When a neutral Ga-on-As antisite defect in luzonite-type In0.75Ga0.25As (space group P-43m) (supercell of 32 atoms) is calculated with HSE03 (remark: doubtful), the net spin moment of the cell is 2 μB.
We ran PBE on a P-for-O substitution (site 6 of 6) in ordered Hf0.25Zr0.75O2 (space group Pmm2) (substitution level 1/16) (remark: doubtful: the moment doesn't fit the electron count, so bands are partly filled on this k-mesh) and found that its net spin moment of the cell is 0.778 μB and its largest spin moment on one atom is 0.258 μB.
We ran PBE on a P-for-O substitution (4-fold site) in ordered SrHf0.5Ti0.5O3 (space group I4/m) (substitution level 1/24) and found that its net spin moment of the cell is 1 μB and its largest spin moment on one atom is 0.343 μB.
We ran LDA on a neutral vacancy on the S sublattice in HfSnSSe3 (space group P3m1) (supercell of 24 atoms) (remark: doubtful: the moment doesn't fit the electron count, so bands are partly filled on this k-mesh) and found that its net spin moment of the cell is 1.444 μB and its largest spin moment on one atom is 0.321 μB.
When Ti substituting for Ga in InGaS3 (space group Cm) (16.7% Ti) is calculated with PBE, the net spin moment of the cell is 0.992 μB and the largest spin moment on one atom is 0.609 μB.
We ran LDA on a neutral native N interstitial in zinc-blende GaN (supercell of 32 atoms) and found that its net spin moment of the cell is 1 μB and its largest spin moment on one atom is 0.189 μB.
We ran PBE on a neutral vacancy on the Ge sublattice (site 1 of 2) in ordered Cd0.5Zn0.5GeO3 (space group R3) (supercell of 40 atoms) and found that its net spin moment of the cell is 4 μB and its largest spin moment on one atom is 0.322 μB.
When a neutral Ni vacancy in V2CoNiSi2 (space group R3m) (24-atom cell) is calculated with PBEsol, the net spin moment of the cell is 0.001 μB and the largest spin moment on one atom is 0.000 μB.
We ran PBEsol on a Bi-for-Ti substitution in ordered Zr0.5Ti0.5O2 (space group I-4m2) (-1% (001) epitaxial strain, dopant fraction 1/5) and found that its net spin moment of the cell is 1 μB and its largest spin moment on one atom is 0.110 μB.
We ran PBEsol on a neutral vacancy on the Zr sublattice in cubic BaZrO3 (supercell of 40 atoms) (remark: doubtful: the moment doesn't fit the electron count, so bands are partly filled on this k-mesh) and found that its net spin moment of the cell is 2.992 μB and its largest spin moment on one atom is 0.436 μB.
When a vanadium-for-W substitution (next to 3 Se and 3 Te) in ordered WSe1.5Te0.5 (space group P3m1) (substitution level 1/8) is calculated with rev-vdW-DF2 (remark: doubtful: the moment doesn't fit the electron count, so bands are partly filled on this k-mesh), the net spin moment of the cell is 0.629 μB and the largest spin moment on one atom is 0.268 μB.
When a neutral B interstitial in Ni8CO (space group P4/mmm) (supercell of 40 atoms) is calculated with PBEsol, the net spin moment of the cell is 7.555 μB and the largest spin moment on one atom is 0.640 μB.
We ran PBE on a Eu-for-In substitution in hexagonal InN (25% Eu-doped) and found that its net spin moment of the cell is 6 μB and its largest spin moment on one atom is 6.106 μB.
When a neutral Ba vacancy in Ba2MgReO6 (space group Fm-3m) (30-atom cell) is calculated with PBE, the net spin moment of the cell is 0.015 μB and the largest spin moment on one atom is 0.009 μB.
When a neutral vacancy on the Cl sublattice in demicheleite-(Cl) (BiSCl) (space group Pnma) (supercell of 24 atoms) is calculated with revPBE+D3(BJ) (remark: doubtful), the net spin moment of the cell is 0.333 μB and the largest spin moment on one atom is 0.045 μB.
We ran r2SCAN on Nb substituting for Cr in C40 CrSi2 (space group P6222) (1 in 9) and found that its net spin moment of the cell is 0.937 μB and its largest spin moment on one atom is 0.345 μB.
We ran PBEsol on a Sb-for-Te substitution (site 2 of 3) in ordered Mg0.2Cd0.8Te (space group I-4m2) (10% Sb-doped) (remark: doubtful) and found that its net spin moment of the cell is 0.333 μB and its largest spin moment on one atom is 0.072 μB.
When Ta substituting for Ti in TiSnS3Se (space group P3m1) (1 in 4) is calculated with PBE (remark: doubtful), the net spin moment of the cell is 0.020 μB and the largest spin moment on one atom is 0.004 μB.
When a neutral vacancy on the Sc sublattice (site 2 of 2) in ordered Sc0.75In0.25N (space group Cmmm) (supercell of 32 atoms) is calculated with LDA (remark: doubtful: the moment doesn't fit the electron count, so bands are partly filled on this k-mesh), the net spin moment of the cell is 1.565 μB and the largest spin moment on one atom is 0.196 μB.
When an Al-for-Co substitution in cobalt gallium oxide (CoGa2O4) (space group I4_1/amd) (substitution level 1/4) is calculated with PBE+U (remark: doubtful: the moment doesn't fit the electron count, so bands are partly filled on this k-mesh), the net spin moment of the cell is 3.015 μB and the largest spin moment on one atom is 2.601 μB.
We ran r2SCAN on La substituting for Th in ThGeO4 (space group I41/amd) (1 in 6) and found that its net spin moment of the cell is 1 μB and its largest spin moment on one atom is 0.084 μB.
When Pb substituting for In (site 3 of 3) in In3GaO6 (space group R3) (1 in 12) is calculated with LDA (remark: doubtful), the net spin moment of the cell is 0.464 μB and the largest spin moment on one atom is 0.099 μB.
When a neutral Si-on-P antisite defect (site 1 of 3) in a sheet of SiP (supercell of 36 atoms) is calculated with PBEsol, the net spin moment of the cell is 1 μB and the largest spin moment on one atom is 0.234 μB.
When a neutral vacancy on the N sublattice (site 3 of 4) in α-Si3N4 (supercell of 28 atoms) is calculated with LDA (remark: doubtful), the net spin moment of the cell is 0.500 μB and the largest spin moment on one atom is 0.153 μB.